Calculated properties

Sn(IO3)4 (P-1) by r2SCAN+rVV10 -> first moment of the normalized tin partial phonon density of states 200 1/cm, first moment of the normalized iodine partial phonon density of states 196 1/cm, first moment of the normalized oxygen partial phonon density of states 413 1/cm
ramsdellite titanium dioxide (#62) by DFT-r2SCAN -> first moment of the normalized titanium partial phonon density of states 289 1/cm, first moment of the normalized oxygen partial phonon density of states 448 1/cm
RuAsO4 (#109) by DFT-r2SCAN -> ⟨ωph⟩ 405 1/cm, θD (from mean phonon frequency) 777 K, largest gap in the phonon spectrum 44 1/cm, ZPE 75.3 meV per atom, specific heat at constant volume at 298 K 0.451 kJ/(kg K)
AgNiS2O8 (#2) by r2SCAN+U -> first moment of the normalized silver partial phonon density of states 107 1/cm, first moment of the normalized nickel partial phonon density of states 207 1/cm, first moment of the normalized sulfur partial phonon density of states 658 1/cm, first moment of the normalized oxygen partial phonon density of states 509 1/cm
CaScRuO6 (P-31c) by DFT-r2SCAN -> first moment of the normalized calcium partial phonon density of states 191 1/cm, first moment of the normalized scandium partial phonon density of states 236 1/cm, first moment of the normalized ruthenium partial phonon density of states 256 1/cm, first moment of the normalized oxygen partial phonon density of states 410 1/cm
CrBr2 (chromium(II) bromide) (#12) by r2SCAN+U+rVV10 -> first moment of the normalized chromium partial phonon density of states 172 1/cm, first moment of the normalized bromine partial phonon density of states 114 1/cm
NiTb2BaO5 (#71) by r2SCAN+U -> first moment of the normalized barium partial phonon density of states 93 1/cm, first moment of the normalized terbium partial phonon density of states 147 1/cm, first moment of the normalized nickel partial phonon density of states 230 1/cm, first moment of the normalized oxygen partial phonon density of states 375 1/cm
LaRh2B2C (I4/mmm) by DFT-r2SCAN -> first moment of the normalized lanthanum partial phonon density of states 108 1/cm, first moment of the normalized rhodium partial phonon density of states 169 1/cm, first moment of the normalized boron partial phonon density of states 518 1/cm, first moment of the normalized carbon partial phonon density of states 577 1/cm
Sr2GeN2 (P42/mbc) by DFT-r2SCAN -> first moment of the normalized strontium partial phonon density of states 135 1/cm, first moment of the normalized germanium partial phonon density of states 188 1/cm, first moment of the normalized nitrogen partial phonon density of states 399 1/cm
AlCo4Mn3 (#139) by DFT-r2SCAN -> first moment of the normalized manganese partial phonon density of states 245 1/cm, first moment of the normalized cobalt partial phonon density of states 224 1/cm, first moment of the normalized aluminum partial phonon density of states 320 1/cm
TaAuS2 (#187) by DFT-r2SCAN -> ⟨ωph⟩ 231 1/cm, θD (from mean phonon frequency) 444 K, largest gap in the phonon spectrum 109 1/cm, ZPE 43.0 meV per atom, specific heat at constant volume at 298 K 0.198 kJ/(kg K)
IrScSrO6 (#149) by DFT-r2SCAN -> ⟨ωph⟩ 339 1/cm, θD (from mean phonon frequency) 650 K, largest gap in the phonon spectrum 52 1/cm, ZPE 63.0 meV per atom, specific heat at constant volume at 298 K 0.415 kJ/(kg K)
AlTi2C (#160) by DFT-r2SCAN -> first moment of the normalized titanium partial phonon density of states 288 1/cm, first moment of the normalized aluminum partial phonon density of states 220 1/cm, first moment of the normalized carbon partial phonon density of states 608 1/cm
Mg2SnSiP4 (I-4) by DFT-r2SCAN -> first moment of the normalized magnesium partial phonon density of states 246 1/cm, first moment of the normalized tin partial phonon density of states 136 1/cm, first moment of the normalized silicon partial phonon density of states 348 1/cm, first moment of the normalized phosphorus partial phonon density of states 283 1/cm
CoZnON (#129) by DFT-r2SCAN -> first moment of the normalized zinc partial phonon density of states 170 1/cm, first moment of the normalized cobalt partial phonon density of states 255 1/cm, first moment of the normalized oxygen partial phonon density of states 405 1/cm, first moment of the normalized nitrogen partial phonon density of states 495 1/cm
monoclinic cobalt monogermanide by DFT-r2SCAN -> first moment of the normalized cobalt partial phonon density of states 216 1/cm, first moment of the normalized germanium partial phonon density of states 177 1/cm